Q: What does DFT (r2SCAN) give for a neutral Zn-on-Zr antisite in HfZrZn4 (F-43m) (24-atom cell, from the pure elements)?
A: The defect formation enthalpy ΔH_f is 0.60 eV.

Q: What does HSE12s give for hexagonal YH₃O₃(0001) (film thickness 8.7 Å)?
A: The E_vac − E_CBM is 1.09 eV.

Q: What does DFT (r2SCAN) give for tetragonal Rh₂CaGe₂(100) (#139) (film thickness 4.1 Å)?
A: The work function φ is 4.27 eV.

Task: estimate the HISS result for rhombohedral Ga₄NiCo₂Ir(112̄0) (#166) (film thickness 4.1 Å).
Answer: work function φ 4.97 eV

Task: estimate the DFT (r2SCAN) result for fergusonite NbDyO₄.
Answer: cell volume per atom 12.4 Å³ per atom

Q: What does DFT (r2SCAN) give for a neutral Zn-site vacancy (8-fold site) in trigonal Zn₆Pt₃Ba₂ (#157) (33-atom host supercell, chemical potentials taken from the elemental phases) (remark: doubtful)?
A: The defect formation enthalpy ΔH_f is 0.74 eV.

Task: estimate the r²SCAN+D3(BJ) result for monoclinic Sb₂SSeTe (#6).
Answer: E_f -0.24 eV/atom

Q: What does DFT (r2SCAN) give for monoclinic BaTeSe₂ (#15)?
A: The bulk modulus B_0 is 16 GPa.